Simulation summary

* Ag6SiO4(SO4) in I4_1/amd, conduction-band electrons: r2SCAN+SOC (remark: The undoped crystal's own electrons and holes change the coefficient by 10 μV/K or more up to 10¹⁹ per cm³ at 300 K, up to 10²⁰ at 600 K and up to 10²⁰ at 900 K, and the second set's often at heavier doping and lower temperature too. Those values hang on the gap, and on giving electrons and holes the same relaxation time. r2SCAN usually makes a gap too narrow. HSE06 gives these bands a gap of 0.90 eV) peak τ-scaled power factor σS²/τ at room temperature 3.4 ×10¹⁰ W/(m K² s), peak τ-scaled power factor σS²/τ at 600 K 8.9 ×10¹⁰ W/(m K² s), peak τ-scaled power factor σS²/τ at 900 K 16 ×10¹⁰ W/(m K² s)
* Ca4MgAl2Si3O14 in P1, electrons: HSE06+SOC peak τ-scaled power factor σS²/τ at room temperature 2.8 ×10¹⁰ W/(m K² s), peak τ-scaled power factor σS²/τ at 600 K 7.9 ×10¹⁰ W/(m K² s), peak τ-scaled power factor σS²/τ at 900 K 14 ×10¹⁰ W/(m K² s)
* TaBO4 in I41/amd, electrons: r2SCAN+SOC peak τ-scaled power factor σS²/τ at room temperature 25 ×10¹⁰ W/(m K² s), peak τ-scaled power factor σS²/τ at 600 K 36 ×10¹⁰ W/(m K² s), peak τ-scaled power factor σS²/τ at 900 K 39 ×10¹⁰ W/(m K² s)
* Cu2ScGaO4 in P-3m1, holes: r2SCAN+SOC (remark: The undoped crystal's own electrons and holes change the coefficient by 10 μV/K or more up to 10¹⁸ per cm³ at 900 K, and the second set's often at heavier doping and lower temperature too. Those values hang on the gap, and on giving electrons and holes the same relaxation time. r2SCAN usually makes a gap too narrow. HSE06 gives these bands a gap of 2.50 eV) peak τ-scaled power factor σS²/τ at room temperature 48 ×10¹⁰ W/(m K² s), peak τ-scaled power factor σS²/τ at 600 K 74 ×10¹⁰ W/(m K² s), peak τ-scaled power factor σS²/τ at 900 K 86 ×10¹⁰ W/(m K² s)
* Mg4Se3S in Pm-3m, hole transport: HSE06+SOC max. power factor/τ (Seebeck magnitude ≥ 100 μV/K, T = 300 K) 12 ×10¹⁰ W/(m K² s)
* Zn3SeS2 in Cc, hole transport: HSE06+SOC peak τ-scaled power factor σS²/τ at room temperature 11 ×10¹⁰ W/(m K² s), peak τ-scaled power factor σS²/τ at 600 K 37 ×10¹⁰ W/(m K² s), peak τ-scaled power factor σS²/τ at 900 K 64 ×10¹⁰ W/(m K² s)
* In4As3P in P-43m, electrons: r2SCAN+SOC (remark: The undoped crystal's own electrons and holes change the coefficient by 10 μV/K or more up to 10¹⁸ per cm³ at 900 K, and the second set's often at heavier doping and lower temperature too. Those values hang on the gap, and on giving electrons and holes the same relaxation time. r2SCAN usually makes a gap too narrow. HSE06 gives these bands a gap of 0.57 eV) peak τ-scaled power factor σS²/τ at room temperature 0.59 ×10¹⁰ W/(m K² s), peak τ-scaled power factor σS²/τ at 600 K 1.7 ×10¹⁰ W/(m K² s), peak τ-scaled power factor σS²/τ at 900 K 3.4 ×10¹⁰ W/(m K² s)
* GeO2 in C2, conduction-band electrons: r2SCAN+SOC peak τ-scaled power factor σS²/τ at room temperature 2.9 ×10¹⁰ W/(m K² s), peak τ-scaled power factor σS²/τ at 600 K 8.0 ×10¹⁰ W/(m K² s), peak τ-scaled power factor σS²/τ at 900 K 14 ×10¹⁰ W/(m K² s)